First-principles data

When Nb3C2 [R-3m] is calculated with DFT-r2SCAN, the E_compound − E_competing phases is 16 meV per atom.
When hexagonal Sc3Hf2Sb3 [P63/mcm, No. 193] is calculated with r2SCAN+rVV10 (remark: with spin-orbit coupling), the E_compound − E_competing phases is 31 meV per atom.
When orthorhombic SrAu2SiSe4 [I222, No. 23] is calculated with r2SCAN+rVV10 (remark: with spin-orbit coupling), the E_compound − E_competing phases is 60 meV per atom.
When γ-CuI [F-43m] is calculated with r2SCAN+rVV10 (remark: with spin-orbit coupling), the E_compound − E_competing phases is 34 meV per atom.
When trigonal ScPd2In2 [P-3m1, No. 164] is calculated with DFT-r2SCAN, the E_compound − E_competing phases is 6 meV per atom and the total DOS at the Fermi energy is 0.32 per eV per atom.
We ran DFT-r2SCAN on rhombohedral SnSb3 [R-3m, No. 166] and found that its E_compound − E_competing phases is 44 meV per atom, its cohesive energy per atom is 2.69 eV atom⁻¹ and its total DOS at the Fermi energy is 0.39 per eV per atom.
We ran DFT-r2SCAN on monoclinic bismuth nickel manganese oxide [P21/c, No. 14] (remark: with spin-orbit coupling) and found that its E_compound − E_competing phases is 41 meV per atom.
We ran DFT-r2SCAN on orthorhombic bismuth manganese trioxide (remark: with spin-orbit coupling) and found that its E_compound − E_competing phases is 65 meV per atom.
We ran r2SCAN+rVV10 on Sr2Bi2O2S3 [C2/m] (remark: with spin-orbit coupling) and found that its E_compound − E_competing phases is 47 meV per atom.
When monoclinic Bi5Ru2O12 [C2/m, No. 12] is calculated with DFT-r2SCAN (remark: with spin-orbit coupling), the E_compound − E_competing phases is 34 meV per atom.
We ran DFT-r2SCAN on orthorhombic Au4Pb3 [Cmcm, No. 63] (remark: with spin-orbit coupling) and found that its E_compound − E_competing phases is 44 meV per atom.
When KSrNb2O6 [P4/mmm] is calculated with DFT-r2SCAN, the E_compound − E_competing phases is -19 meV per atom and the total DOS at the Fermi energy is 0.19 per eV per atom.
We ran rev-vdW-DF2 on monoclinic AuGaSe2 [Cc, No. 9] (remark: with spin-orbit coupling) and found that its E_compound − E_competing phases is 47 meV per atom.
We ran r2SCAN+U on monoclinic Ca3Mn2WO9 [P21/c, No. 14] and found that its E_compound − E_competing phases is 25 meV per atom and its total DOS at the Fermi energy is 0.03 per eV per atom.
When Gd2S3-type scandium(III) oxide [Pnma, No. 62] is calculated with DFT-r2SCAN, the E_compound − E_competing phases is 164 meV per atom.
When triclinic Ag2HgGeTeS3 [P1, No. 1] is calculated with r2SCAN+rVV10 (remark: with spin-orbit coupling), the E_compound − E_competing phases is 41 meV per atom.